ordered ReS0.5Se0.5Te in R3m
functional: HISS
largest spin moment on one atom: 1.053 μB

Li2MnSnSe4 in I-4
functional: SCAN
largest spin moment on one atom: 4.391 μB

LiFeI4 in I-4
functional: HLE17
remark: not the ground state
largest spin moment on one atom: 3.591 μB

CuSiO3 in Pmma
functional: r²SCAN
remark: not the ground state
largest spin moment on one atom: 0.695 μB

NaGdSe2 (sodium gadolinium selenide) in R-3m, -0.8% equibiaxial strain in (0001)
functional: BLYP+U
largest spin moment on one atom: 6.865 μB

TaIrCoAl intermetallic in R3m, -3% equibiaxial strain in (110)
functional: SCAN0
largest spin moment on one atom: 1.857 μB

Mn2IrIn intermetallic in F-43m
functional: PBEsol
remark: not the ground state
largest spin moment on one atom: 3.584 μB

ordered MnCdS0.5Se1.5 in R3m
functional: HSEsol
remark: not the ground state
largest spin moment on one atom: 4.651 μB